Task: estimate the r2SCAN+rVV10 result for a surface Ir atom (bonded to 9 Ir, and to N of the adsorbate; 1.1 Å below the adsorbate-free surface's top heavy atom) beside reacted N2O (split into N2 (on Ir) and O (on Ir)) on (111) surface of iridium with 25% of its fcc hollows occupied by oxygen in a 2×2 superstructure (0.98 nm⁻² coverage) (remark: other products may be lower).
Answer: minimum bond distance r_min(Ir–Ir) 2.71 angstrom, longest Ir-Ir bond distance 2.78 angstrom and Ir(surface)-N(adsorbate) bond distance 1.94 angstrom